First-principles data

SCAN predicts that HgInPTe in R3m has a D(E) averaged from about 0.2 eV below to about 0.2 eV above E_F of 0.036 states/eV per atom.

rMS-RPBEl gives Zr3MoRu2 in P4/mmm a ΔE_f of -0.43 eV atom⁻¹.

HSE06 gives AlKSeTe in I2_12_12_1 (+1.2% axial strain in the [010] direction) a calculated band gap of 3.36 eV.

PBEsol gives ordered Sn0.125Ge0.875 in I-42m a ΔE_f of 0.16 eV atom⁻¹.

MS2 predicts that S2Sc2Se in Immm has a calculated E_g^dir of 1.983 eV.

AM05 predicts that Cu3Ir3V2 in P-6m2 has a D(E) averaged from about 0.2 eV below to about 0.2 eV above E_F of 0.708 states/eV per atom.

r2SCAN gives K3O4V in I-42m (-1% biaxial strain parallel to (001)) a static dielectric constant ε_0 of 5.6.

PBEsol predicts that Cu2PtRu3Sc3Zr3 in Imm2 has a volume per atom of 16.7 Å^3/atom.

r2SCAN predicts that AlO2Pd in R-3m has an intrinsic resistivity at 300 K of 4.0 μΩ cm.

MS0 predicts that Cl6InLaLiNa in R3 has a directionally averaged hole effective mass (harmonic mean) of 4.016 m₀.

r2SCAN+rVV10 predicts that S2SeTeZn4 in I-42m has a directionally averaged hole effective mass (harmonic mean) of 0.317 m₀.

vdW-DF2 gives Hf2SSe5Sn in Cm a wavenumber of the lowest-lying optical phonon at the Brillouin zone centre (negative if imaginary) of 32.55 cm-1.